Simulation summary

PBEsol gives a bismuth dopant on a lead site (Bi_Pb) in PbSnSSe in No. 160 (1 in 7) a unit-cell edge length a of 4.180 Å, a c lattice constant of 20.59 Å, an avg. dopant–NN distance (6 neighbors) of 2.920 Å and a relative change in volume per atom of -0.124 %.
RPBE gives bcc In (110) (8.1 Å film) a work function Φ of 3.8 eV. Experiment gives In (I4/mmm) a work function of 4.1 eV (approximate).
LDA gives a strontium dopant on a barium site (Sr_Ba) in BaHgPb in No. 12 (25% Sr) an average DOS within approximately ±0.4 eV of the Fermi level of 0.361 states/eV per atom.
LDA predicts that a 2D sheet of BN in No. 187 (3 layers) has an ionisation energy of 6.1 eV.